First-principles data

* amorphous Al2O3 with 7.2 OH per nm², thiophene adsorbed, 1.11 nm² cell, gas at 10 Pa: transition-state theory on rev-vdW-DF2//r2SCAN+rVV10 (remark: not checked against measurements; includes a surface proton's move; one patch of a glass that a learned potential made; the slab has a lower form) log10 of the equilibrium site occupancy (fraction of sites) by the intact molecule at 250 °C, neglecting reactions -6.5
* bare TiN(100) surface, reaction Ru(tmm)(CO)3 → Ru(tmm)(CO)2* + CO* (Ru(tmm)(CO)3 = tricarbonyl(trimethylenemethane)ruthenium) at a full inhibitor layer of butyltrihydroxysilane (bound by Si(nBu)(OH)3 → SiC4H11O3* + ½ H2; 5.6 per nm²), 1.78 nm² surface unit cell, gas-phase pressure of 10 Pa: transition-state theory on rev-vdW-DF2//r2SCAN+rVV10 (remark: not checked against measurements; a surface atom is drawn up, over an unknown barrier; from a constrained structure, not a true saddle; its electronic state is in doubt; with estimated vibrations) log k (base 10, k in s⁻¹) for the surface reaction from the adsorbed state at 250 °C -87.3
* glassy InGaZnO₄, In atom (bonded to 6 O; to 5 O without the defect; 3.95 Å from the defect) at an O vacancy holding two H (charge 0; as two H on metals; the missing O was bonded to 1 Ga and 2 Zn; nearest metals Zn at 1.5 Å, Zn at 2.7 Å, Zn at 2.8 Å, Zn at 3.5 Å and Ga at 3.5 Å): HSE06 on r2SCAN geometries (remark: such values missed their lab check, which had only other elements; a learned potential made the glass; the structure isn't a minimum in HSE06; includes a lasting rearrangement of the glass) C_Q (e²qQ/h) of ¹¹⁵In -160 MHz
* the gas-phase dissociative electron attachment e⁻ + CuCl(PF3) → Cu(PF3) + Cl⁻: B2GP-PLYP-D3(BJ)//ωB97X-D3(BJ) (remark: not checked against measurements) thermochemical threshold at 0 K 1.52 eV
* R3m-phase InGaZnO₄ doped on the In site at Si/(Si + In) = 25 at.% (3.1×10²¹ Si atoms/cm³), crystal with separate Ga and Zn layers, neutral dopants in a periodic supercell, undoped r2SCAN lattice parameters, without SOC: r2SCAN meta-GGA (remark: the same calculation in HSE06 missed its lab check) calculated doping-induced change in the separation of the host-like conduction and valence band edges -0.295 eV
* amorphous SiO2 with 4.1 OH per nm², Hf atom (in ClHHfO; bonded to O and Cl, and to 3 O of the surface) of the adsorbed product of the step (O)2HfCl2* + H2O → (O)2HfCl(OH)* + HCl (earlier: HfCl4 binds at O-H and loses Cl as HCl, then the grafted group loses Cl as HCl to another O-H), coverage 0.69 per nm²: PBEsol ΔSCF on r2SCAN+rVV10 geometries (remark: its lab check passed, but had no case like this; one small patch, and a learned potential made the glass; the surface is metastable, as it has a lower form; its calibration, in a metal, may not carry over; the product may have lower forms; less sure for a transition metal in a compound) Hf 4f7/2 core ionization energy (relative to the vacuum level of the surface with no adsorbate, calibrated using one experimental peak) 22.70 eV
* gas-phase dissociative electron attachment e⁻ + HfMe2 → HfMe + CH3⁻: r2SCAN-D4//ωB97X-D3(BJ) (remark: not checked against measurements; the spin-orbit correction may lower a closed shell slightly too much) thermochemical threshold at 0 K 3.14 eV
* gas-phase reaction GaH2Et → GaH + C2H6: transition-state theory on r2SCAN-D4//PBE0-D3(BJ) (remark: not checked against measurements) log10[k∞(200 °C)/s⁻¹] -9.6, log10[k∞(300 °C)/s⁻¹] -5.7, log10[k∞(400 °C)/s⁻¹] -2.9